DFT results

HSE06 hybrid DFT gives a silicon-on-nitrogen substitution in c-boron nitride (charge -1) an on-site force constant of Si (in any direction) of 49.0 eV/Å².
DFT (PBEsol) gives a silicon interstitial defect in zinc-blende boron monophosphide (neutral) (remark: from a small supercell, whose images affect the defect strongly) an on-site force constant of Si (softest direction) of 8.3 eV/Å², an on-site force constant of Si (intermediate direction) of 14.3 eV/Å² and an on-site force constant of Si (stiffest direction) of 30.1 eV/Å².